First-principles data

Calculations on interstitial C at the asymmetric 52.2° grain boundary (3 -4 0)/(2 -11 10) (Σ75) in CsCl-type RuAl (site ranked 16 of 125 from the most stable by a learned potential, 0.75 solute atoms per nm²) with r²SCAN yield a shortest C-Al distance of 2.00 Å and a Voronoi volume of the C solute of 8.6 Å³.